Calculated properties

| Crystal | Symmetry | Method | Result |
|---|---|---|---|
| potassium barium chromium chloride (KBa2CrCl8) | P-1, no. 2 | r2SCAN+U+rVV10 | electron effective mass along a direction 17° from [1−11] 34 m0 |
| RhBa6As2Br3 | C2/m, no. 12 | r2SCAN+rVV10 | conduction-band effective mass 5° off the bc-plane normal 1.6 m0; electron effective mass at 5° from the c axis 2.6 m0; electron effective mass along b 2.7 m0 |
| Ac2SiBr2 | P-3m1, no. 164 | r2SCAN+rVV10 | effective mass of conduction electrons within the a–b plane 0.31 m0; me*[001] 0.79 m0 |
| mercury indium aluminum selenide (HgInAlSe4) | I-4, no. 82 | r2SCAN+rVV10 | effective mass of conduction electrons within the a–b plane 0.14 m0; me*[001] 0.26 m0 |
| sodium plutonium chloride (Na3Pu2Cl8) | C2/m, no. 12 | r2SCAN+rVV10 | electron effective mass along b 1.5 m0 |
| DyCo(CN)6·4H2O | Cmcm, no. 63 | r2SCAN+rVV10 | me*[001] 15 m0; electron effective mass along b 22 m0; electron m* (∥ a) 36 m0 |
| potassium indium protactinium chloride (KInPaCl6) | P-31c, no. 163 | r2SCAN+rVV10 | effective mass of conduction electrons within the a–b plane 26 m0; me*[001] 21 m0 |
| cesium cerium actinium selenide (Cs2CeAcSe4) | P2/m, no. 10 | r2SCAN+rVV10 | electron effective mass along b 13 m0; electron m* (∥ a) 31 m0 |